DFT results

When Sr2PdZn (R3m, No. 160) is calculated with vdW-DF2, the density of states within about 0.4 eV of the Fermi energy is 0.651 states/eV per atom.